Calculated properties

| crystal | case | method | remark | result |
|---|---|---|---|---|
| SiH2(NHtBu)2 adsorbed on hydroxylated bixbyite Y2O3(111), with 3.1 bridging OH per nm² | coverage 0.52 per nm², intact | r2SCAN+rVV10 | - | shortest bond from adsorbate N to surface Y 2.60 Å; shortest bond from adsorbate H to surface Y 2.37 Å; shortest bond from adsorbate Si to surface O 1.70 Å; largest change in Si-N bond length on adsorption 0.118 Å; largest change in Si-H bond length on adsorption 0.109 Å; largest change in C-N bond length on adsorption 0.020 Å |
| pristine (111) face of Cu2O | ordered monolayer of the thiol C2H6S (R-SH → RS* + H*, R = ethyl, H* on a surface anion), 3.23 molecules/nm², 1 per cell | rev-vdW-DF2 | a non-stoichiometric surface may be more stable; includes a rearrangement of the surface | mean number of bonds to the surface 2 per molecule; mean bond length from the molecule's S to the surface's Cu 2.17 Å |
| CuAu-I Ga0.5Al0.5As | H in an interstitial position (H_i), ordered phase of the alloy | r2SCAN | - | Bader charge of the H atom (defect charge +1) -0.31 e; Bader charge of the H atom (defect charge -1) -0.81 e |
| amorphous oxide with a metal composition of In:Ga:Zn = 1:1:2 | O atom (bonded to 1 In and 2 Ga; 3.42 Å from the defect) at an O vacancy (charge +2; the missing O was bonded to 1 In, 1 Ga and 2 Zn; nearest metals Zn at 2.4 Å, In at 2.4 Å, Zn at 2.6 Å, Ga at 2.8 Å and Ga at 3.6 Å) | r2SCAN | not checked against measurements; a learned potential made the glass; includes a lasting rearrangement of the glass; without the cell's charged background, about 0.2 eV higher per unit of positive charge; with the core hole its sign may differ | initial-state O 1s binding-energy shift (relative to its element's mean in the defect-free film) 0.14 eV; initial-state O 1s binding-energy shift (relative to the same atom without the defect) 0.55 eV |